{"formula": "MgTaNi2(110) surface", "sg": "P4/mmm, tetragonal", "case": "4.3 Å film", "xc": "PBEsol", "calculated bandgap energy [eV]": 0.0}
{"formula": "La5AuSn2(010) surface", "sg": "Pbam, orthorhombic", "case": "12.8 Å film", "xc": "r2SCAN+SOC", "WF [eV]": 2.4}
{"formula": "WRh3", "sg": "P63/mmc, hexagonal", "xc": "BLYP", "DOS near EF (about ±0.4 eV) [states/eV per atom]": 0.729}
{"formula": "Ba5Al5Si", "sg": "P-6m2, hexagonal", "case": "substitutional Sr on the Ba site (Sr_Ba) (5-fold site), 1 in 15", "xc": "PBEsol", "substitution energy E_sub [eV]": 0.0}
{"formula": "Sc3CoCu2", "sg": "P4/mmm", "case": "Ta substituting for Sc (14-fold site), 1 in 12", "xc": "PBEsol", "DOS near EF (about ±0.4 eV) [states/eV per atom]": 0.834, "cell spin magnetic moment [Bohr magnetons]": 0.000, "largest single-site spin moment (m_max) [Bohr magnetons]": 0.000}
{"formula": "NbSiSe", "sg": "P4/nmm, tetragonal", "case": "2D sheet, 2 layers", "xc": "HISS+SOC", "DOS near EF (about ±0.2 eV) [states/eV per atom]": 0.284}
{"formula": "Y5Bi4Sb", "sg": "Immm", "xc": "r2SCAN", "mean atomic volume [A^3/atom]": 31}
{"formula": "Ti3Mo3Ge2Si(10-10) surface", "sg": "P-62m, hexagonal", "case": "18.1 Å film", "xc": "SevenNet-l3i5 (machine-learned potential)", "surface energy per unit area [J/m2]": 1.9}
{"formula": "MgHgPb2P4", "sg": "I-4, tetragonal", "xc": "PET-OMAD-S+D3(BJ) (machine-learned potential)", "E_form [eV/atom]": 0.2}
{"formula": "Ca6FeN5", "sg": "P63/mcm, hexagonal", "case": "neutral F in an interstitial position (F_i), 24-atom cell", "xc": "MS0", "cell spin magnetic moment [Bohr magnetons]": 5, "largest single-site spin moment (m_max) [Bohr magnetons]": 2.223}
{"formula": "Tl2Cr2PbO8", "sg": "R-3m, rhombohedral", "case": "neutral Cr antisite on the Tl site (Cr_Tl), 26-atom cell", "xc": "DD-RSH-CAM", "calculated widest DOS gap near the Fermi level EF [eV]": 2.199, "calculated energy separation between the highest filled and lowest empty states [eV]": 2.199, "cell spin magnetic moment [Bohr magnetons]": 5, "largest single-site spin moment (m_max) [Bohr magnetons]": 2.407}
{"formula": "HfCu4Zn4(100) surface", "sg": "I4/mmm, tetragonal", "case": "8.4 Å film", "xc": "rev-vdW-DF2", "remark": "doubtful", "DOS near EF (about ±0.2 eV) [states/eV per atom]": 0.338}
{"formula": "Fe3Co7Pd2", "sg": "Pmmm", "case": "neutral Pd-on-Fe antisite (next to 8 Co and 4 Fe), 36-atom cell, from the pure elements", "xc": "PBEsol", "formation energy [eV]": 0.2}
{"formula": "Nb3B4", "sg": "C2/m, monoclinic", "case": "substitutional Cd on the Nb site (Cd_Nb) (7-fold site), 1 in 15", "xc": "TM", "DOS near EF (about ±0.4 eV) [states/eV per atom]": 0.263}
{"formula": "Nb3Si2", "sg": "P4/mbm", "case": "Zr substituting for Nb (6-fold site), 1 in 18", "xc": "vdW-DF2", "DOS near EF (about ±0.4 eV) [states/eV per atom]": 0.589}
{"formula": "Fr3LuF6", "sg": "I4/m, tetragonal", "xc": "r2SCAN+D3(BJ)", "calculated widest DOS gap near the Fermi level EF [eV]": 5.304, "calculated energy separation between the highest filled and lowest empty states [eV]": 5.304}